First-principles data

compound & space group & system & functional & remark & result \\
\hline
C & Fd-3m & Li on C's site, charge +1, spin 1, about C3v symmetry, nucleus: C with 4 C at 1.53 to 1.55 Å, 2.33 Å from the atom with the most spin, mean of 6 alike & r2SCAN on HSE06 geometries & may be spin-contaminated; in a test radical the isotropic part was over 25% off the all-electron value & ¹³C Fermi contact term a 16.5 MHz; b(¹³C) (where A∥ = a + 2b) 3.09 MHz \\
4H-silicon carbide & P63mc & substitutional Cl on the C site neighboring substitutional N on the C site, 4H polytype, charge -1, spin 1/2, on the hexagonal site of C and the hexagonal site of C, about C1 symmetry, nucleus: C with 4 Si at 1.84 to 1.90 Å, 1.84 Å from the atom with the most spin & PBEsol on HSE06 geometries & - & ¹³C Fermi contact term a 25.8 MHz; b(¹³C) (where A∥ = a + 2b) 1.75 MHz; Voronoi spin population of the atom 0.032 electrons \\
alpha-alumina & - & substitutional C on the Al site neighboring an Al vacancy, charge +3, spin 5/2, about C1 symmetry, nucleus: C with 3 O at 1.28 to 1.29 Å, part of the defect, 6.87 Å from the atom with the most spin & DFT-HSE06 & - & ¹³C Fermi contact term a 0.01 MHz; b(¹³C) (where A∥ = a + 2b) 0.20 MHz; Voronoi spin population of the atom 0.000 electrons \\
o-hafnium oxide & Pca21 & substitutional C on the O site neighboring substitutional C on the O site, charge -1, spin 1/2, on the O site with 4 Hf at a mean 2.18 Å and the O site with 4 Hf at a mean 2.18 Å, about C1 symmetry, nucleus: C with 1 C at 1.48 Å and 4 Hf at 2.14 to 2.45 Å, part of the defect, 1.48 Å from the atom with the most spin & DD-PBE0 on HSE06 geometries & the electron may be partly the host's own & ¹³C Fermi contact term a -1.88 MHz; b(¹³C) (where A∥ = a + 2b) 17.7 MHz; Voronoi spin population of the atom 0.209 electrons \\
HfZrO4 & Pc & C on O's site next to Mg on Hf's site, polar orthorhombic phase, Hf and Zr in alternate (001) planes, charge -1, spin 1/2, on the O site with 2 Hf and 1 Zr at a mean 2.11 Å, about C1 symmetry, nucleus: C with 1 O at 1.40 Å, 1 Hf at 2.21 Å, 2 Zr at 2.31 to 2.54 Å and 1 Mg at 2.33 Å, part of the defect and with the most spin & DD-PBE0 on HSE06 geometries & - & ¹³C Fermi contact term a 45.7 MHz; b(¹³C) (where A∥ = a + 2b) 57.9 MHz; Voronoi spin population of the atom 0.607 electrons \\
monoclinic gallium oxide & - & substitutional C on the O site neighboring substitutional Ti on the Ga site, charge 0, spin 1/2, on the Ga site with 6 O at a mean 2.00 Å and the O site with 3 Ga at a mean 1.87 Å, about Cs symmetry, nucleus: C with 2 Ga at 1.89 Å and 1 Ti at 1.91 Å, part of the defect and with the most spin & PBEsol on HSE06 geometries & this charge is never the stable one & ¹³C Fermi contact term a 48.9 MHz; b(¹³C) (where A∥ = a + 2b) 52.6 MHz; Voronoi spin population of the atom 0.622 electrons \\
α-quartz silica & - & substitutional C on the Si site neighboring the Li interstitial, charge 0, spin 1/2, about C1 symmetry, nucleus: C with 3 O at 1.32 to 1.40 Å, part of the defect and with the most spin & DD-PBE0 on HSE06 geometries & - & ¹³C Fermi contact term a 493 MHz; b(¹³C) (where A∥ = a + 2b) 74.5 MHz; Voronoi spin population of the atom 0.692 electrons \\